DFT results

RPBE run on Sb_6/RuO2(110) (clean surface), most stable structure located, not reacted with the substrate (remark: the same calculation in r2SCAN+rVV10 missed its lab check; a larger cell may hold a lower, longer shape; the slab's magnetism may be an artefact) finished: energy gain per atom on clustering of isolated adatoms (positive if clustering is favourable) = 0.51 eV, binding energy of one atom to the rest of the adsorbed cluster, relative to an isolated adatom (positive if bound) = 0.43 eV, average binding energy per atom of the supported cluster, free-atom reference (positive = bound) = 2.54 eV, dissociation energy into adsorbed 4-atom and 2-atom clusters = 0.07 eV, dissociation energy into adsorbed 3-atom and 3-atom clusters = 0.43 eV
HSE06 on r2SCAN geometries run on amorphous mixed oxide of indium, gallium and zinc in the atomic proportions 2:1:2, O atom (bonded to 3 In; 2.62 Å from the defect) at an O vacancy holding one H (charge -1; as H on metal; the missing O was bonded to 3 In and 1 Zn; nearest metals In at 1.8 Å, In at 2.2 Å, Zn at 2.2 Å, In at 2.3 Å and Zn at 3.7 Å) (remark: such values missed their lab check; a learned potential made the glass; it may ionize in a larger cell; metals trap two of the electrons, and in HSE06 such forms are almost never as stable as charge +1) finished: C_Q (e²qQ/h) of ¹⁷O = 3.82 MHz
LAK on r2SCAN geometries run on amorphous In-Zn oxide (In:Zn = 1:2), O atom (bonded to 3 In and 1 Zn; 3.86 Å from the defect) at interstitial H (charge -1; as a hydroxyl; nearest metals In at 2.4 Å, Zn at 2.5 Å, Zn at 2.5 Å, In at 2.6 Å and Zn at 3.4 Å) (remark: such values missed their lab check; a learned potential made the glass; it may ionize in a larger cell; metals trap two of the electrons, and in HSE06 such forms are almost never as stable as charge +1) finished: C_Q (e²qQ/h) of ¹⁷O = -1.23 MHz
PBEsol run on hydroxylated α-Al2O3(0001) (15.3 bridging OH/nm²), band of the bend of OH bonded to two Al (mixed with the symmetric N-C stretch of CH3 bonded to N; rock of CH3 bonded to N; the higher in wavenumber of 2 such; one mode per cell) at the reacting site after the step O-H* + SiMe2(NMe2)2 → O-SiMe2(NMe2)* + HNMe2, computational cell 1.4 nm² in area (remark: not checked against measurements; the product may have lower forms; rough, from few k-points) finished: infrared band strength per cell, summed over the two in-plane axes = 86 km/mol
r2SCAN run on CoSi (cobalt silicide) in P213, bound Br–vacancy pair, with the vacancy on the Si site,, Br coordination: 7 Co + 6 Si finished: Br Bader charge = -0.34 e, volume of the Br atom's Bader basin = 14.2 Å³
DD-r2SCAN run on monoclinic ZrO2 in P21/c, Nb_Zr-Ge_Zr associate, lowest-energy configuration for each charge state (remark: not checked against measurements) finished: relaxation volume (charge state -2, electron reservoir at the VBM) = 10.2 Å³, relaxation volume ΔV_rel of the -2 charge state, Fermi energy at the conduction band edge = 9.6 Å³
r2SCAN on HSE06 geometries run on ferroelectric orthorhombic HfO2, Sc_Hf-F_O associate, charge +1, spin 1/2, on the O site with 3 Hf at a mean 2.10 Å, about C1 symmetry, nucleus: O with 4 Hf at 2.14 to 2.24 Å, 2.69 Å from the atom with the most spin (remark: a lower, rearranged state exists; the electron may be partly the host's own; in a test radical the isotropic part was over 25% off the all-electron value) finished: isotropic ¹⁷O hyperfine constant A_iso = -2.87 MHz, ¹⁷O anisotropic hfi parameter (A∥ − a)/2 = -4.44 MHz
harmonic transition-state theory on RPBE//rev-vdW-DF2 run on reaction Rh(CH2CHCHCH2)(Cp)* → Rh(Cp)* + CH2CHCHCH2* on Rh(111) precovered with 5.7 NH per nm², slab area 1.57 × 10⁻¹⁴ cm² per cell (remark: the barrier may be too high, as the path starts above the reactants' lowest state; the saddle has no imaginary mode on a rigid slab; DFT didn't follow the whole path; may be too fast, as any rise to the separated fragments isn't counted) finished: log10 of the reactive sticking coefficient at 300 °C, neglecting site blocking by the layer = -26.9